{"formula": "initially bare monoclinic ZrO2(-111), then modified (O replaced by 2 Br: 5.3 per nm²)", "case": "recoil ejection of ZrBr2 from the surface, kick along the outward normal to the group ZrBr2 as a whole, which has 2 Zr-O and 2 Zr-Br bonds to the surface and whose Zr lies 1.93 Å below the highest atom, 1.33 nm² cell at 0 K", "xc": "r2SCAN molecular dynamics", "remark": "not checked against measurements", "outward kinetic energy left to the fragment of 1 Zr, 3 Br and 1 O once it has escaped (estimated after a recoil of 12.7 eV) [eV]": 1.08, "outward kinetic energy left to the fragment of 1 Zr, 3 Br and 1 O once it has escaped (estimated after a recoil of 15.57 eV) [eV]": 3.78}